Calculated properties

compound  symmetry  system  functional  result
monoclinic Hf8C4N3  C2/m, No. 12  -  HISS  DOS within ~0.4 eV of EF 0.189 states/eV per atom
monoclinic Hf6B3N2  C2/m, No. 12  -  DFT (PBEsol)  DOS within ~0.4 eV of EF 0.389 states/eV per atom
hexagonal Ga2Mo2C  P63/mmc, No. 194  Ga-site Li (LiGa), sublattice concentration 1/16  DFT (PBEsol)  DOS within ~0.4 eV of EF 0.466 states/eV per atom
tetragonal Mg2Ge  P4/nmm, No. 129  Mg-site Al (AlMg) (12-fold site), sublattice concentration 1/16  r²SCAN+SOC  DOS within ~0.4 eV of EF 0.227 states/eV per atom
Hf2Sb  I4/mmm  Si substituting for Sb, 1 in 16  HSE12s  DOS within ~0.4 eV of EF 0.568 states/eV per atom
tetragonal In3MoZr4  P4/mmm, No. 123  neutral Zr-on-Mo antisite defect (ZrMo), simulation box of 32 atoms  DFT (LDA)  DOS within ~0.4 eV of EF 0.720 states/eV per atom
orthorhombic Ga6AuRu5  Immm, No. 71  neutral Au-on-Ru antisite defect (AuRu) (site 2 of 3), simulation box of 24 atoms  LDA (VWN)  DOS within ~0.4 eV of EF 0.286 states/eV per atom
trigonal Mo3TiS7Te  P3m1, No. 156  Mo-site Ta (TaMo) (site 3 of 3), sublattice concentration 1/9  rVV10  DOS within ~0.4 eV of EF 0.329 states/eV per atom; spin polarisation near the Fermi level 15.30 %; total spin moment ms of the cell 1.78 μ_B; largest single-site spin moment (m_max) 0.397 μ_B
Hf4S3Se4Te  P3m1  Lu substituting for Hf (site 2 of 4), 1 in 12  r²SCAN+SOC  DOS within ~0.4 eV of EF 0.138 states/eV per atom
Ni11AgZnSb3  P4mm  -  DFT (LDA)  DOS within ~0.4 eV of EF 0.804 states/eV per atom
trigonal Ti4CSb2P  P-3m1, No. 164  -  DFT (LDA)  DOS within ~0.4 eV of EF 0.637 states/eV per atom
CrMoC  Ima2  -  MN15-L  DOS within ~0.4 eV of EF 0.718 states/eV per atom